{"compound": "clean Cu(111) surface", "system": "surface Cu atom (bonded to 9 Cu, and to F of the adsorbate; 0.1 Å above the adsorbate-free surface's top heavy atom; one of 3 alike) beside intact adsorbed GeF4, coverage 1.14 per nm²", "method": "r2SCAN+rVV10", "remark": "at best metastable, as a reacted form is lower", "shortest bond length Cu-Cu [Å]": 2.50, "longest bond length Cu-Cu [Å]": 2.60, "bond length Cu-F (to the adsorbate) [Å]": 2.02}